When the etch step (*Si)3Si• + SF4(g) → (*Si)3SiF + SF3(g) (the dangling bond taking F from SF4) on F-terminated Si(111) with one F per top-layer Si atom (periodic surface cell, 1.15 nm² in area) is calculated with rev-vdW-DF2//r²SCAN+rVV10 (remark: r2SCAN+rVV10 missed its lab check on barriers; semilocal DFT tends to lower or remove radicals' barriers), the activation barrier (from the adsorbed state) is 0.04 eV, the transition-state energy (relative to the separated reactants) is -0.26 eV, the reverse barrier (from the adsorbed products) is 1.53 eV and the overall barrier (largest rise from any state to a later one, desorption included) is 0.13 eV.
When the reaction O-H* + SiH3(NiPr2) → O-SiH3* + HNiPr2 (SiH3(NiPr2) = (diisopropylamino)silane) on a-SiO₂ with an OH site density of 4.1 sites/nm² (1.45 nm² of surface per supercell) is calculated with r²SCAN+rVV10 (remark: this method missed its lab check on barriers; one patch of a glass that a learned potential made; the reference surface relaxed to a lower form; the slab has a lower form), the activation barrier (from the adsorbed state) is 0.22 eV and the transition-state energy (relative to the separated reactants) is -0.88 eV.